First-principles data

| Compound | Case | Theory | Remark | Closest bonding distance of adsorbate Cl to surface Zr [angstrom] | Closest bonding distance of adsorbate O to surface Zr [angstrom] | Closest bonding distance of adsorbate Mo to surface O [angstrom] | Shortest O-H···O hydrogen bond length, from surface H to acceptor O [angstrom] | Largest-magnitude change in Mo-Cl bond length on adsorption (signed) [angstrom] | Largest-magnitude change in Mo-O bond length on adsorption (signed) [angstrom] |
|---|---|---|---|---|---|---|---|---|---|
| MoO2Cl2 adsorbed on hydroxylated monoclinic ZrO2(-111), with 4.5 bridging OH per nm² | coverage 0.75 per nm², intact | r²SCAN+rVV10 | a bond of the surface opens | 2.89 | 2.24 | 2.00 | 1.90 | 0.320 | 0.080 |